According to BEEF-vdW on rev-vdW-DF2 geometries, an ordered monolayer of the alkyne C6H10 (R-C≡CH → RCC* + ½ H2, R = butyl) on adsorbate-free Cu(111) surface (Γ = 5.21 molecules nm⁻², 2/cell) (remark: this kind of calculation missed its lab check; such changes were mostly too negative) has a Φ<sub>coated</sub> − Φ<sub>uncoated</sub> of -1.87 eV. According to r2SCAN, interstitial H in amorphous InGaZnO4 (cooled at 270 K/ps) (charge +1, as a hydroxyl whose O is bonded to Zn at 2.05 Å, In at 2.22 Å, In at 2.25 Å, with the next O 2.62 Å from H) (remark: a learned potential made the glass; this method's wavenumbers just missed their lab check) has a harmonic O-H stretching frequency of 3751 1/cm, a d_O-H of 0.966 Å and a net atomic charge of H from Bader analysis of 0.59 e. At the r2SCAN-D4//ωB97X-D3(BJ) level, the gas-phase reaction e + LuCl<sub>3</sub> → LuCl<sub>2</sub> + Cl⁺ + 2e (remark: not checked against measurements) shows a thermodynamic threshold energy at 0 K of 18.25 eV. According to CCSD(T)//ωB97X-D3(BJ), the gas-phase DEA reaction e⁻ + CH<sub>2</sub>ClCH<sub>2</sub>Cl → CH<sub>2</sub>Cl⁻ + CH<sub>2</sub>Cl (parent molecule: 1,2-dichloroethane) (remark: not checked against measurements) has a thermodynamic threshold energy at 0 K of 3.04 eV. According to r2SCAN with HSE06 band edges, Mg on Ge's site in zinc-blende GeSi [F-43m] has a (−1/−2) thermodynamic transition level above the valence band edge of 0.76 eV and a (−1/−2) thermodynamic transition level below the conduction band edge of 0.33 eV. According to r2SCAN with semicore states, an O atom (bonded to 2 In and 1 Ga at 1.81 to 2.23 Å) in amorphous In-Ga-Zn-O (In:Ga:Zn = 3:1:2) (defect-free, melt-quenched sample 6) (remark: such values missed their lab check; a learned potential made the glass) has a ¹⁷O C_Q of 5.19 MHz. According to r2SCAN+rVV10, the etch step (*Ge)(*GeH)2GeH + HBr(g) → (*Ge)(*GeH)2GeBr + H2(g) (HBr replacing H) on Ge(110), with one H on each top Ge atom (1.36 nm² cell) has a Ge–Br distance of the newly created bond at the product geometry of 2.36 Å. At the transition-state theory on HSE06-D3(BJ)//r2SCAN+rVV10 level, MoCl5 adsorbed on a full inhibitor layer of 1-octanethiol (bound by OctSH + OH* → C8H17S* + H2O; 4.5 per nm²) on amorphous Al2O3 with 7.2 OH per nm² (1.11 nm² cell, gas at 10 Pa) (remark: not checked against measurements; its electronic state is in doubt; one patch of a glass that a learned potential made; the slab has a lower form; with estimated vibrations) shows a log10 θ<sub>eq</sub> of the intact molecule at 400 °C, neglecting reactions of -9.5. According to PBE0-D3(BJ)//ωB97X-D3(BJ), the gas-phase dissociative ionization e⁻ + nBuSH → CH2CH2SH⁺ (rearranged) + C2H5 + 2 e⁻ (parent molecule: 1-butanethiol) (remark: not checked against measurements) has a thermodynamic threshold energy at 0 K of 10.24 eV. According to RPBE//r2SCAN+rVV10, the removal of one surface atom as TiCl4(g) on hydroxylated anatase TiO2(001), with 4.7 terminal OH per nm², after adsorbing 4.7 HCl per nm² (1.28 nm² cell) (remark: not checked against measurements; an upper bound) has a removal energy of the most easily removed site found, with surface species providing any ligands of 1.39 eV. At the r2SCAN level, a Zn atom (neighbours O at 1.94, 1.98 and 2.01 Å; H at 1.70 Å; nearest metal Ga at 2.81 Å; 1.7 Å from the defect) at an O vacancy holding two H (charge 0; as two H on metals; the missing O was bonded to 2 Ga and 1 Zn; nearest metals Ga at 1.8 Å, Zn at 1.9 Å, Ga at 2.2 Å, Zn at 3.2 Å and Ga at 3.2 Å) in amorphous ternary oxide containing gallium and zinc in a mole ratio of 1 to 1 (remark: such values missed their lab check; a learned potential made the glass) shows a ⁶⁷Zn quadrupolar coupling constant C_Q of 16.5 MHz and an EFG asymmetry parameter η of 0.47. At the transition-state theory on r2SCAN+rVV10 level, (benzene)(1,3-cyclohexadiene)ruthenium adsorbed on a full inhibitor layer of aniline (bound by aniline → C6H6N* + ½ H2; 1.9 per nm²), less one molecule per cell, on Ru(0001) (clean surface) (10 Pa gas pressure, 1.57 nm² cell) (remark: not checked against measurements; with estimated vibrations) shows a log10 θ<sub>eq</sub> of the intact molecule at 250 °C, neglecting reactions of 0.0. According to r2SCAN with HSE06 band edges, a C<sub>Hf</sub> center in ferroelectric orthorhombic hafnia (growth conditions chosen to minimise the dopant's formation energy, chemical potentials of -1.89 eV (C) and -9.15 eV (Hf) referenced to the elements) (remark: an unsure finite-size correction; not checked against measurements) has an E<sub>form</sub> at the VBM (q = -4) of 20.14 eV. According to TASK on r2SCAN geometries, the APB on (110) in cubic indium(III) phosphide [No. 216] (laterally displaced from the ideal geometry, in-plane biaxial strain ε = −2%, periodic faults 30 Å apart) (remark: not checked against measurements) has a theoretical decrease in band gap of 0.459 eV, a ΔE<sub>VBM</sub> (E<sub>VBM</sub> minus that of the perfect crystal) of 0.340 eV and a conduction band minimum relative to that of the pristine bulk of -0.119 eV. According to HSE06 on r2SCAN+rVV10 geometries, a stack of MoS2, WS2 and MoS2 (bottom to top) in AbA BaB AbA stacking (sites lettered from the bottom, anions in capitals, strained to a common lattice) (remark: not checked against measurements) has a theoretical E<sub>gap</sub> of 1.49 eV. According to r2SCAN, wurtzite Al0.75Sc0.25N with La on 12.5% of the cation sites (stress-free, one quasi-random Al30Sc12La6N48 cell, single domain) (remark: not checked against measurements) has a C<sub>11</sub> of 240 GPa, a C<sub>12</sub> of 130 GPa, a C<sub>13</sub> of 114 GPa, a C<sub>33</sub> of 219 GPa and a C<sub>44</sub> of 77 GPa. According to HSE06 on r2SCAN geometries, an In atom (bonded to 6 O; 3.45 Å from the defect) at interstitial H (charge -1; as H on metal; nearest metals Ga at 1.6 Å, Zn at 2.1 Å, Ga at 2.7 Å, Ga at 3.1 Å and Ga at 3.2 Å) in amorphous In-Ga-Zn-O (In:Ga:Zn = 1:2:1) (remark: such values missed their lab check, which had only other elements; a learned potential made the glass; usually not the lowest form at this charge; includes a lasting rearrangement of the glass) has a ¹¹⁵In nuclear quadrupole coupling constant (C_Q) of 258 MHz. At the ωB97M-V/SMD//B3LYP-D4 level, the aqueous cleavage of the Y-O bond of YF2(H2O)-OY(OH)2(H2O) (a cluster model of Y2O3) by F⁻ (3 further explicit waters, etchant at 1 mol/L, a path on which the metal first binds the new group) (remark: this method missed its lab check; the change with temperature is unreliable; the metal has fewer neighbors than in many solids, so may react far more easily than its film; the metal may hold too few waters; ωB97M-V's barriers on metals are below measured ones; forms with a further bridge, which can be much lower, were left out) shows a Δ‡G at 80 °C (greatest increase from the reactants or any preceding local minimum) of 46.7 kJ mol⁻¹ and a decadic logarithm of the Eyring–Polanyi rate per bond in s⁻¹ at 80 °C with etchant at 1 mol dm⁻³ of 6.0. At the HSE06 (relaxed in HSE06) level, N on O's site in amorphous In-Ga-Zn oxide (In:Ga:Zn = 2:1:3) (at an O site originally bonded to Zn at 1.94 Å, Zn at 1.97 Å, In at 2.12 Å, In at 2.27 Å) (remark: a learned potential made the glass; not checked against measurements, and a related check on crystals missed; one site in one model) shows a (+1/0) thermodynamic transition level below the conduction band edge of 0.81 eV, a (0/−1) thermodynamic transition level below the conduction band edge of 0.84 eV, a (+1/−1) thermodynamic transition level above the valence band edge of 1.47 eV, a (+1/0) thermodynamic transition level above the valence band edge of 1.48 eV and a (0/−1) thermodynamic transition level above the valence band edge of 1.46 eV. At the transition-state theory on rev-vdW-DF2//r2SCAN+rVV10 level, the reaction MoO2Cl2 → MoO2Cl* + Cl* at a full inhibitor layer of thiophene (bound by thiophene → C4H3S* + ½ H2; 3.9 per nm²) on bare TiN(100) surface (10 Pa gas pressure, 1.78 nm² cell) (remark: not checked against measurements; an unconfirmed saddle; its electronic state is in doubt; other bonds change too; the product can fall back, so it assumes a further step that takes 1 s; with estimated vibrations) shows a log10 of the site-normalized net reaction rate in s⁻¹ at 250 °C, with competing channels neglected of 0.5, a log10 of the site-normalized net reaction rate in s⁻¹ at 400 °C, with competing channels neglected of -2.8 and a log10 of the site-normalized net reaction rate in s⁻¹ at 550 °C, with competing channels neglected of -4.8. According to transition-state theory on r2SCAN+rVV10, tricarbonyl(2,3-dimethylbutadiene)ruthenium adsorbed on a full inhibitor layer of butylphosphonic acid (bound by BuPO3H2 + OH* → PC4H10O3* + H2O; 3.4 per nm²) on amorphous SiO2 with 4.1 OH per nm² (1.45 nm² cell, gas at 10 Pa) (remark: not checked against measurements; one patch of a glass that a learned potential made; the slab has a lower form; with estimated vibrations) has a log10 θ<sub>eq</sub> of the intact molecule at 250 °C, neglecting reactions of -9.4. According to rev-vdW-DF2//r2SCAN+rVV10, the reaction Sc(NMe2)* + F* + HNMe2(g) → Sc(NMe2)2* + HF(g) at a top Sc atom (originally bonded to 5 F) on (100) ScF<sub>3</sub> at the fivefold site (cell area 1.62 nm²) (remark: not checked against measurements; a state may be metastable) has a reaction energy of the ligand's uptake of 1.60 eV. At the r2SCAN+rVV10 level, a bilayer of MoSSe (Se-Mo-S from the bottom) on MoSSe (S-Mo-Se from the bottom) with its upper layer shifted 1/6 of the cell's long diagonal from AbA AbA stacking (sites lettered from the bottom, anions in capitals, AbA BcB is at 1/3) (remark: not checked against measurements) shows a total energy referenced to the AbA BcB-stacked structure of 39.87 meV per unit cell, a vertical separation between the closest atomic planes of neighboring layers of 3.635 Å and a potential step (top vacuum minus bottom vacuum) of -6.0 mV. According to PBEsol on HSE06 geometries, an O vacancy with added 2 H (charge +2; 1.0 Å into the amorphous SiO2 from the interface; nearest its centre are H at 1.3 Å, Si at 1.6 Å and O at 1.8 Å) in a stack of amorphous InGaZnO<sub>4</sub> capped with amorphous SiO<sub>2</sub> (remark: atoms' shifts narrowly missed their lab check; one small model of the interface; includes a wider rearrangement of the stack) has an initial-state O 1s XPS shift produced by the defect at a single atomic site 4.7 Å from its center of 0.14 eV. At the optB86b-vdW on r2SCAN geometries level, Mo diffusing by the vacancy mechanism in cubic hafnium mononitride [No. 225] (substitutional on the Hf site, paired with V_Hf) (remark: not checked against measurements) shows a binding energy of the solute–vacancy pair (positive values mean binding) of 0.13 eV. At the rev-vdW-DF2 level, an adlayer of NH on Si-terminated IrSi(011) (axes b < a < c) (1.57 nm² cell) (remark: lies above a mixture of thinner and denser layers in rev-vdW-DF2) shows a work function for an areal density of 2.5 adsorbates per nm² of 4.81 eV, an adsorbate Bader charge, averaged over the adlayer, at 2.5 adsorbates/nm² of -1.04 e, a work function for an areal density of 5.1 adsorbates per nm² of 4.62 eV, an adsorbate Bader charge, averaged over the adlayer, at 5.1 adsorbates/nm² of -1.06 e, a work function for an areal density of 7.6 adsorbates per nm² of 4.59 eV and an adsorbate Bader charge, averaged over the adlayer, at 7.6 adsorbates/nm² of -1.08 e. At the r2SCAN level, GaAs (F-43m) with B on 6.25% of the Ga sites (1.4×10²¹ cm⁻³) (periodic array of neutral dopants, at the undoped r2SCAN lattice, no spin-orbit coupling) (remark: not checked against measurements) shows an impurity potential seen by electrons 0.41 eV from E<sub>C</sub> at a crystal momentum transfer of 1.11 Å⁻¹ (rms matrix element × V<sub>cell</sub>) of 30 eV Å³. According to r2SCAN-D4//ωB97X-D3(BJ), the post-reaction complex for the gas-phase ligand metathesis WF<sub>6</sub> + Al(CH<sub>3</sub>)<sub>3</sub> → W(CH<sub>3</sub>)F<sub>5</sub> + Al(CH<sub>3</sub>)<sub>2</sub>F (2S+1 = 1) (remark: not checked against measurements) has a H − H(separated reactants) at 298 K of -136.1 kJ mol⁻¹. According to rev-vdW-DF2//r2SCAN+rVV10, the etch step *NbCl + *Cl → NbCl2(g) (the Nb is an adatom, and takes Cl from the terrace) on Nb(110) with 0.8 Cl/nm² on the terrace (cell area 1.23 nm²) (remark: not checked against measurements; its electronic state is in doubt; the open-shell product is less sure) has an effective activation energy E<sub>a</sub>,eff (largest uphill climb from any state to a later one, desorption included) of 5.48 eV. According to detailed balance with unit sticking on rev-vdW-DF2, AlH(CH3)2 adsorbed on Al/Rh-terminated RhAl(110) (remark: this method missed its lab check on binding energies; a bond is so stretched that an adsorbate may be little more than its pieces) has a log10(k<sub>d</sub>/s⁻¹) for desorption at 200 °C of -8.3, a log10(k<sub>d</sub>/s⁻¹) for desorption at 300 °C of -4.0 and a log10(k<sub>d</sub>/s⁻¹) for desorption at 400 °C of -1.0. According to RPBE on r2SCAN+rVV10 geometries, one nickel atom on an unsupported 1H-WSe<sub>2</sub> monolayer with two neighbouring selenium vacancies on the upper side (remark: the same calculation in r2SCAN+rVV10 missed its lab check) has a maximum binding energy over all sites, relative to the free atom (positive = bound) of 3.77 eV, a saddle-point energy for permeation relative to the free atom of -0.61 eV, an energy at the global minimum site vs. adatom on the pristine sheet of -1.76 eV and an energy change from an adatom on the pristine sheet to the transition state for crossing the sheet of 1.40 eV. At the HSE06 on r2SCAN geometries level, an In atom (bonded to 6 O; 3.68 Å from the defect) at interstitial H (charge -1; as a hydroxyl; nearest metals In at 2.4 Å, In at 2.5 Å, In at 2.9 Å, Ga at 2.9 Å and Ga at 3.3 Å) in amorphous In-Ga-Zn-O (In:Ga:Zn = 3:1:1) (remark: such values missed their lab check, which had only other elements; a learned potential made the glass; metals trap two of the electrons, and in HSE06 such forms are almost never as stable as charge +1) shows a ¹¹⁵In nuclear quadrupole coupling constant (C_Q) of -401 MHz.